Calculated properties

Q: What does PET-MAD-S 1.6 (machine-learned potential) give for Cu3Sn [P6_3/mmc]?
A: The lowest q = 0 optical phonon frequency ν_opt (minus sign if imaginary) is 74.74 1/cm.

Task: estimate the r2SCAN result for calcium tungsten oxide [I4_1/a].
Answer: lowest q = 0 optical phonon frequency ν_opt (minus sign if imaginary) 84.74 1/cm, mean electronic dielectric constant ε∞ 3.605, mean long-wavelength refractive index 1.899 and optical anisotropy Δn (ne − no) 0.012
As measured, CaWO4 (I41/a) has an electronic permittivity of 3.4 (in the basal plane), a refractive index of 1.92 (scheelite, at 589 nm, mean index) and a size of the birefringence of 0.017 (scheelite, at 589 nm).